Formula & Symmetry & Case & Method & Remark & Result \\
\hline
gallium selenide & - & two-dimensional (2D) nanosheet & LDA & - & ionization potential (IP) 5.84 eV \\
MoW3S8 & Imm2 & neutral missing S atom (site 1 of 4), 24-atom host supercell, chemical potentials taken from the elemental phases & LDA & doubtful: it includes the strain energy of another functional's geometry & defect formation enthalpy ΔHf 4.02 eV \\
boron nitride & P-6m2 & two-dimensional (2D) nanosheet, 4-layer & r²SCAN+rVV10 & - & energy of cleavage 0.41 J/m² \\
AlIn3Ga4Sb8 & Cm & - & PBEsol & - & volume per atom 30.9 A^3/atom \\